Calculated properties

Crystal & Symmetry & Case & Functional & Remark & Result \\
\hline
hydroxylated α-Al2O3(0001), with 15.3 bridging OH per nm² & - & band of the O-H stretch of OH bonded to two Al (one mode per cell) at the reacting site after the step O-H* + Ru(EtCp)2 → O-Ru(EtCp)* + EtCpH, 1.4 nm² cell & PBEsol & not checked against measurements; the product may have lower forms; rough, from few k-points & integrated IR absorption intensity per cell, summed over both in-plane polarisations 3.3 km/mol \\
amorphous 5:1:3 indium-gallium-zinc oxide & - & Zn atom (bonded to 4 O at 1.94 to 2.06 Å), defect-free quenched configuration #6 & LAK on r²SCAN geometries & such values missed their lab check; a learned potential made the glass & C_Q(⁶⁷Zn) 20.1 MHz \\
Σ5 (310)[001] symmetric tilt CSL boundary in L1₂ Al$_3$Sc with Al substituted by Ta & - & 1.06 nm² per solute atom & r2SCAN & not checked against measurements & Δ(2γ_int) per solute atom in the Rice-Wang model, solute in the as-cleaved position (negative = embrittling) 1.04 eV; change in the Griffith work of interfacial separation due to the solute (solute left at the site where cleavage finds it) 0.16 J/m2; E$_{seg}$^FS (substitutional in bulk Al$_3$Sc → as-cleaved surface site, negative = bound) -0.47 eV \\
inward diffusion of F at the Al-terminated θ-CuAl2(001) surface & - & the most weakly bound atom of an adsorbed layer of 9.6 F atoms/nm² (7 per cell), with the others left on the surface, from its most stable site on the surface to that up to 2.15 Å deep & BEEF-vdW on rescaled rev-vdW-DF2 geometries & not checked against measurements; the layer reconstructs the surface, and other reconstructions may be lower; a whole plane shifted sideways, so it may depend on the slab's size; the saddle leads to a state with a displaced host atom & overall electronic energy barrier (w/o ZPVE) 1.40 eV \\
Mg3CdTe4 & P-43m & Ru on Mg's site, an ordered alloy & G0W0 from r²SCAN + r²SCAN+rVV10 relaxation energies & spin-orbit coupling matters here, and is left out; less sure for a partly filled d or f shell; the host's gap may be too narrow; not converged with the cell's size; not checked against measurements & (2+/1+) CTL above the VBM 0.78 eV \\
the aqueous cleavage of the Si-C bond of Si(OH)2F-CH2SiH3 (a cluster model of SiC or SiCO) by H3PO4 & - & 3 further explicit waters, etchant at 1 mol/L, associative path & ωB97M-V/C-PCM//B3LYP-D4 & this method missed its lab check & largest free energy barrier at 25 °C measured from the reactants or any preceding minimum 159.8 kJ mol⁻¹; log10(k$_{Eyring}$/s⁻¹) per bond at 25 °C with 1 mol/L etchant -15.2 \\
amorphous HfO$_2$ with 6.7 F atoms/nm² & - & C atom (bonded to 3 H and Si; one of 3 alike) of intact adsorbed SiMe3Cl, at a coverage of 0.84/nm² & PBEsol ΔSCF on r²SCAN+rVV10 geometries & not checked against measurements; one small patch, and a learned potential made the glass; the surface is metastable, as it has a lower form & C 1s core-level shift with respect to C bound to 3 H and Si in gaseous trimethylchlorosilane 0.24 eV \\
Cl diffusion along the Σ19 (116)[1-10] symmetric tilt grain boundary in bcc Mo & - & - & PBEsol & the same calculation in r2SCAN missed its lab check & solute segregation energy from the preferred site in bulk molybdenum (negative for binding) -2.92 eV \\
amorphous indium-zinc oxide (2:1 In:Zn) & - & In atom (bonded to 6 O; 3.85 Å from the defect) at interstitial H (charge -1; as a hydroxyl; nearest metals In at 2.2 Å, In at 2.5 Å, Zn at 2.5 Å, In at 2.9 Å and Zn at 3.2 Å) & HSE06 on r²SCAN geometries & such values missed their lab check, which had only other elements; a learned potential made the glass; it may ionize in a larger cell; metals trap two of the electrons, and in HSE06 such forms are almost never as stable as charge +1 & ¹¹⁵In NQCC (C_Q) 46 MHz \\
diamond cubic silicon & - & C–Au defect pair ($\mathrm{C_{i}}$–$\mathrm{Au_{Si}}$), μ$_{tot}$(q = 0) = 1 μB, μ$_{tot}$(q = -1) = 0 μB & HSE06 & the spin is unsure; the same atoms are lower as another defect; may be a broken-symmetry spin state; from an extrapolated curve; such barriers missed their lab check, and real ones can be far lower & classical barrier for electron capture at charge state 0 (configuration-coordinate diagram) 0.57 eV \\
N-doped HfS$_2$ (P3̅m1), 5.56% N_S, 1.7×10²¹ cm⁻³ & - & bulk layered host at its undoped r2SCAN+rVV10 lattice constants, regularly spaced neutral dopants, without spin-orbit effects & LAK on r²SCAN+rVV10 geometries & the same calculation in HSE06 missed its lab check & calculated ΔE$_g$ on doping (host-like band edges) 0.261 eV \\
α-gallium nitride & - & F–Be defect pair ($\mathrm{F_{i}}$–$\mathrm{Be_{Ga}}$), charge -1, spin 1/2, about Cs symmetry, nucleus: N with 4 Ga at 1.92 to 1.97 Å, 2.75 Å from the atom with the most spin, mean of 2 alike & HSE06 & - & PAW-sphere p spin population of the atom 0.012 electrons \\